{"formula": "ZrO2:La (Pca2₁, 12.5% cation-site substitution, 3.12% of O sites vacant for charge balance)", "case": "(001) thin film under 0% biaxial strain, one quasirandom Zr28La4O62 supercell", "xc": "r2SCAN+rVV10", "remark": "the polar phase is strongly distorted", "effective coordination number of lanthanum": 7.4, "average first-shell bond length of La [Å]": 2.430, "effective coordination number of zirconium": 6.5, "average first-shell bond length of Zr [Å]": 2.146, "effective coordination number of oxygen": 3.3, "average first-shell bond length of O [Å]": 2.162}
{"formula": "Pca2₁ Hf0.5Zr0.5O2 with La on 12.5% and Ta on 12.5% of the cation sites", "case": "fully relaxed, single Hf12Zr12La4Ta4O64 SQS", "xc": "r2SCAN+rVV10", "remark": "the polar phase is strongly distorted", "effective coordination number of lanthanum": 7.1, "average first-shell bond length of La [Å]": 2.393, "effective coordination number of hafnium": 6.3, "average first-shell bond length of Hf [Å]": 2.127, "effective coordination number of zirconium": 6.3, "average first-shell bond length of Zr [Å]": 2.140}
{"formula": "anatase TiO2 with 4 La for Ti and 2 O vacancies in 8 formula units", "case": "lowest arrangement found, stress-free, space group P21/c", "xc": "r2SCAN+rVV10", "remark": "not checked against measurements; the anatase cell is probably only metastable; the anatase cell is partly reconstructed", "La effective coordination number": 6, "maximum La displacement from the ideal position [Å]": 1.14, "maximum O displacement from the ideal position [Å]": 1.62}
{"formula": "tetragonal (P42/nmc) HfO2 with La on 3.12% of the cation sites, Gd on 3.12% of the cation sites and compensating vacancies on 1.56% of the O sites", "case": "stress-free, one quasi-random Hf30LaGdO63 cell", "xc": "r2SCAN+rVV10", "remark": "the tetragonal cell is distorted, and is tetragonal only on average", "effective coordination number of lanthanum": 7.9, "average first-shell bond length of La [Å]": 2.484, "effective coordination number of hafnium": 6.6, "average first-shell bond length of Hf [Å]": 2.132, "effective coordination number of gadolinium": 7.9, "average first-shell bond length of Gd [Å]": 2.339}
{"formula": "P42/nmc-phase Hf0.5Zr0.5O2 whose cation sites are 6.25% La and whose O sites are 1.56% vacant, the vacancies compensating the dopant", "case": "on a (001) polar-phase template at -3% epitaxial strain, in its own energetically favored orientation, one Hf15Zr15La2O63 quasirandom configuration", "xc": "r2SCAN+rVV10", "remark": "the tetragonal cell is distorted, and is tetragonal only on average", "effective coordination number of lanthanum": 7.1, "average first-shell bond length of La [Å]": 2.404, "effective coordination number of hafnium": 6.4, "average first-shell bond length of Hf [Å]": 2.111, "effective coordination number of zirconium": 6.5, "average first-shell bond length of Zr [Å]": 2.131}
{"formula": "tetragonal (P42/nmc) ZrO2 with La on 12.5% of the cation sites, Ce on 6.25% of the cation sites and compensating vacancies on 3.12% of the O sites", "case": "stress-free, one quasi-random Zr26La4Ce2O62 cell", "xc": "r2SCAN+rVV10", "remark": "the tetragonal cell is distorted, and is tetragonal only on average", "effective coordination number of lanthanum": 7.6, "average first-shell bond length of La [Å]": 2.446, "effective coordination number of zirconium": 6.6, "average first-shell bond length of Zr [Å]": 2.155, "effective coordination number of cerium": 7.3, "average first-shell bond length of Ce [Å]": 2.310}
{"formula": "P42/nmc-phase ZrO2 whose cation sites are 6.25% La and whose O sites are 1.56% vacant, the vacancies compensating the dopant", "case": "on a (111) polar-phase template at 0% epitaxial strain, in its own energetically favored orientation, one Zr30La2O63 quasirandom configuration", "xc": "r2SCAN+rVV10", "effective coordination number of lanthanum": 7.2, "average first-shell bond length of La [Å]": 2.420, "effective coordination number of zirconium": 6.5, "average first-shell bond length of Zr [Å]": 2.151, "effective coordination number of oxygen": 3.3, "average first-shell bond length of O [Å]": 2.159}
{"formula": "antipolar orthorhombic (Pbca) ZrO2 with La on 3.12% of the cation sites, Y on 3.12% of the cation sites and compensating vacancies on 1.56% of the O sites", "case": "stress-free, one quasi-random Zr30LaYO63 cell", "xc": "r2SCAN+rVV10", "effective coordination number of lanthanum": 6.3, "average first-shell bond length of La [Å]": 2.404, "effective coordination number of zirconium": 6.7, "average first-shell bond length of Zr [Å]": 2.147, "effective coordination number of yttrium": 6.8, "average first-shell bond length of Y [Å]": 2.269}
{"formula": "non-polar orthorhombic (Pbcn) HfO2 with La on 6.25% of the cation sites, Al on 6.25% of the cation sites and compensating vacancies on 3.12% of the O sites", "case": "stress-free, one quasi-random Hf28La2Al2O62 cell", "xc": "r2SCAN+rVV10", "effective coordination number of lanthanum": 5.7, "average first-shell bond length of La [Å]": 2.369, "effective coordination number of hafnium": 5.7, "average first-shell bond length of Hf [Å]": 2.076, "effective coordination number of aluminum": 4.4, "average first-shell bond length of Al [Å]": 1.840}
{"formula": "antipolar orthorhombic (Pbca) HfO2 with La on 3.12% of the cation sites and Nb on 3.12% of the cation sites", "case": "stress-free, one quasi-random Hf30LaNbO64 cell", "xc": "r2SCAN+rVV10", "effective coordination number of lanthanum": 6.9, "average first-shell bond length of La [Å]": 2.366, "effective coordination number of hafnium": 6.8, "average first-shell bond length of Hf [Å]": 2.135, "effective coordination number of niobium": 6.6, "average first-shell bond length of Nb [Å]": 2.049}
{"formula": "Pca2₁ HfO2 with La on 6.25% and Ta on 6.25% of the cation sites", "case": "(001) thin film under 0% biaxial strain, one quasirandom Hf28La2Ta2O64 supercell", "xc": "r2SCAN+rVV10", "effective coordination number of lanthanum": 6.8, "average first-shell bond length of La [Å]": 2.367, "effective coordination number of hafnium": 6.7, "average first-shell bond length of Hf [Å]": 2.134, "effective coordination number of tantalum": 6.5, "average first-shell bond length of Ta [Å]": 2.045}
{"formula": "monoclinic (P21/c) HfO2 with La on 6.25% of the cation sites and compensating vacancies on 1.56% of the O sites", "case": "clamped to the polar phase's (001) plane at -2% biaxial strain, in its own lowest orientation, one quasi-random Hf30La2O63 cell", "xc": "r2SCAN+rVV10", "effective coordination number of lanthanum": 5.9, "average first-shell bond length of La [Å]": 2.341, "effective coordination number of hafnium": 6.6, "average first-shell bond length of Hf [Å]": 2.109, "effective coordination number of oxygen": 3.3, "average first-shell bond length of O [Å]": 2.113}
{"formula": "monoclinic (P21/c) Hf0.5Zr0.5O2 with La on 12.5% of the cation sites and compensating vacancies on 3.12% of the O sites", "case": "clamped to the polar phase's (001) plane at +2% biaxial strain, in its own lowest orientation, one quasi-random Hf14Zr14La4O62 cell", "xc": "r2SCAN+rVV10", "effective coordination number of lanthanum": 6.5, "average first-shell bond length of La [Å]": 2.394, "effective coordination number of hafnium": 6.4, "average first-shell bond length of Hf [Å]": 2.122, "effective coordination number of zirconium": 6.5, "average first-shell bond length of Zr [Å]": 2.139}
{"formula": "polar orthorhombic (Pca21) ZrO2 with La on 12.5% of the cation sites, Ti on 6.25% of the cation sites and compensating vacancies on 3.12% of the O sites", "case": "stress-free, one quasi-random Zr26La4Ti2O62 cell", "xc": "r2SCAN+rVV10", "remark": "the polar phase is strongly distorted", "effective coordination number of lanthanum": 7.4, "average first-shell bond length of La [Å]": 2.429, "effective coordination number of zirconium": 6.5, "average first-shell bond length of Zr [Å]": 2.143, "effective coordination number of titanium": 5.1, "average first-shell bond length of Ti [Å]": 1.949}